{"formula": "alpha-GaN", "case": "As_N–Be_Ga pair, charge 0, Cs symmetry, local vibrational mode: the 2nd highest of 2, in a phonon gap", "xc": "HSE06 at r²SCAN's lattice", "remark": "its lab check passed, but had no case like this", "harmonic vibrational frequency [cm^-1]": 416}
{"formula": "OH-terminated α-cristobalite SiO2(101) with 4.9 single Si-OH groups per nm²", "case": "band of the rock of CH2 bonded to C and N (mixed with the C-C stretch of CH2 bonded to C and N; the 3rd highest in wavenumber of 4 such; one mode per cell) at the reacting site after the step O-H* + SiMe3(NC4H8) → O-SiMe2(NC4H8)* + CH4, 1.6 nm² surface cell", "xc": "rev-vdW-DF2", "remark": "such values missed their lab check in r2SCAN+rVV10; the product may have lower forms", "harmonic frequency [cm^-1]": 931}
{"formula": "a-HfO2 surface at a coverage of 6.7 OH/nm²", "case": "band of the antisymmetric deformation of CH3 bonded to Si (6 modes per cell) at the reacting site after the step O-H* + SiMe3(NMe2) → O-SiMe3* + HNMe2, 1.2 nm² surface cell", "xc": "rev-vdW-DF2", "remark": "such values missed their lab check in r2SCAN+rVV10; one small patch, and a learned potential made the glass; the product may have lower forms", "harmonic vibrational frequency (intensity-weighted average) [cm^-1]": 1411}
{"formula": "bare (111)-oriented Ir", "case": "loss peak (mostly the C-H stretch of CH3 bonded to N; the lower in wavenumber of 2 such) in the infrared difference spectrum (after less before, reacting groups only, field normal to the surface, 20 cm-1 line width) of the step SiMe3* → SiMe2* + Me* (earlier: SiMe3(NMe2) dissociates at its bond to NMe2), 1.0 nm² surface cell", "xc": "r²SCAN+rVV10", "remark": "such values missed their lab check in r2SCAN+rVV10; the product may have lower forms", "harmonic frequency [cm^-1]": 2828}
{"formula": "cubic GaP", "case": "N_P–H_i pair, charge -1, C2v symmetry, local vibrational mode: the 6th highest of 6", "xc": "r²SCAN", "remark": "the cell may be too small", "harmonic vibrational frequency [cm^-1]": 425, "ν̃_harm (¹⁴N → ¹⁵N at the defect's N) [cm^-1]": 415}
{"formula": "Si0.5Ge0.5(100) dimer row with OH on Si and H on Ge in every dimer, alternating side to side", "case": "gain peak (mostly the symmetric C-H stretch of CH3 bonded to N; the lower in wavenumber of 2 such) in the infrared difference spectrum (after less before, reacting groups only, field normal to the surface, 20 cm-1 line width) of the step O-H* + Hf(NMe2)4 → O-Hf(NMe2)3* + HNMe2, 1.2 nm² surface cell", "xc": "r²SCAN+rVV10", "remark": "one random arrangement of the alloy; the product may have lower forms", "harmonic frequency [cm^-1]": 2902}
{"formula": "OH-terminated α-Al2O3(0001) with 15.3 bridging OH nm⁻²", "case": "band of the symmetric Hf-O stretch of O bonded to two Al and Hf (mixed with the skeletal bend at Al bonded to six O; bend of OH bonded to two Al and Hf; one mode per cell) at the reacting site before the step O-H* + (O)2HfCl2* → (O)3HfCl* + HCl (earlier: HfCl4 binds at O-H and loses Cl as HCl, then the grafted group loses Cl as HCl to another O-H), 1.4 nm² surface cell", "xc": "rev-vdW-DF2", "remark": "such values missed their lab check in r2SCAN+rVV10", "harmonic frequency [cm^-1]": 856}
{"formula": "clean Ge(001)-(2×1) surface", "case": "band of the twist of SiH2 bonded to C and Ge (mixed with the rock of CH3 bonded to Si; one mode per cell) at the reacting site after the step SiH3CH3(g) → SiH2CH3* + H* (at the two atoms of one dimer (bare Ge and bare Ge)), 2.6 nm² surface cell", "xc": "rev-vdW-DF2", "remark": "the product may have lower forms", "harmonic frequency [cm^-1]": 576}
{"formula": "zinc-blende GaAs", "case": "B_Ga–H_i pair, charge +1, Cs symmetry, local vibrational mode: the 6th highest of 6, a bend or wag of H across its bonds to As and Ga", "xc": "r²SCAN", "remark": "the structure may be metastable in r2SCAN", "harmonic vibrational frequency [cm^-1]": 414, "harmonic frequency with the defect's H replaced by D [cm^-1]": 313}
{"formula": "a-InGaZnO4 surface at a coverage of 6.9 OH/nm²", "case": "band of the O-H stretch of weakly hydrogen-bonded OH bonded to Ga (one mode per cell) at the reacting site before the step O-SiH2(NHtBu)* + H2O → O-SiH2(OH)* + tBuNH2 (earlier: SiH2(NHtBu)2 binds at O-H and loses NHtBu as tBuNH2), 1.2 nm² surface cell", "xc": "rev-vdW-DF2", "remark": "such values missed their lab check in r2SCAN+rVV10; one small patch, and a learned potential made the glass", "harmonic frequency [cm^-1]": 3683}
{"formula": "zinc-blende InP", "case": "Mg_In–P_In pair, charge 0, C1 symmetry, local vibrational mode: the 2nd highest of 12 found about its light atoms", "xc": "HSE06 at r²SCAN's lattice", "remark": "further local modes may be missing", "harmonic wavenumber for a supercell of 64 lattice sites with single-k-point sampling [cm^-1]": 376}
{"formula": "β-Si3N4(10-10) with 4.5 NH2 and 4.5 NH per nm²", "case": "band of the rock of NH2 bonded to Si (4 modes per cell) at the reacting site before the step N-H* + Hf(NMe2)4 → N-Hf(NMe2)3* + HNMe2, 1.3 nm² cell", "xc": "PBEsol", "remark": "such values missed their lab check in r2SCAN+rVV10", "harmonic vibrational frequency (intensity-weighted average) [cm^-1]": 926}
{"formula": "bare (0001)-oriented Ru", "case": "band of the C-H stretch of CH bonded to two C and Ru (4 modes per cell) at the reacting site before the step C5H5* → C5H4* + H* (earlier: Cp is adsorbed alone), 1.0 nm² surface cell", "xc": "PBEsol", "remark": "such values missed their lab check in r2SCAN+rVV10", "harmonic vibrational frequency (intensity-weighted average) [cm^-1]": 3087}
{"formula": "cubic Y2O3", "sg": "Ia-3", "case": "Si on Y's site next to interstitial H, charge +2, C1 symmetry, local vibrational mode: the 6th highest of 7, mainly a stretch of O-Si", "xc": "r²SCAN", "remark": "its lab check passed, but had no case like this", "harmonic vibrational frequency [cm^-1]": 766, "wavenumber ν̃ in the harmonic approximation (Si-30 replacing Si-28 on the defect's Si site) [cm^-1]": 757, "harmonic vibrational frequency with ¹⁸O substituted for ¹⁶O at an O site 1.69 Å from the defect Si atom [cm^-1]": 745}
{"formula": "wurtzite ZnO", "sg": "P63mc", "case": "Na on Zn's site next to Si on Zn's site, charge +1, C1 symmetry, local vibrational mode: the 3rd highest of 4", "xc": "RPBE at r²SCAN's lattice", "remark": "its lab check passed, but had no case like this", "harmonic vibrational frequency [cm^-1]": 811}
{"formula": "bare (110)-oriented Mo", "case": "band of the antisymmetric Mo-C stretch of C bonded to Co, three Mo and O (the higher in wavenumber of 2 such; one mode per cell) at the reacting site after the step CoCp(CO)2 → Co(C5H5)(CO)* + CO*, 1.1 nm² surface cell", "xc": "rev-vdW-DF2", "remark": "such values missed their lab check in r2SCAN+rVV10; the product may have lower forms", "harmonic frequency [cm^-1]": 460}